First-principles data

- HfSiC2 (P3m1): PET-OMAD-S (machine-learned potential) (remark: without LO-TO splitting) highest Γ-point phonon frequency 823 1/cm
- BaNi2AsBi (I4mm): MACE-MPA-0 (machine-learned potential) (remark: without LO-TO splitting) highest Γ-point phonon frequency 214 1/cm
- V2Lu3Si3 (Cmcm): DFT (PBE) maximum local spin moment 0.220 μ_B
- TiMoS2Se2 (P3m1): MACE-MPA-0 (machine-learned potential) (remark: doubtful: it includes the strain energy of another functional's geometry) formation energy -0.87 eV atom⁻¹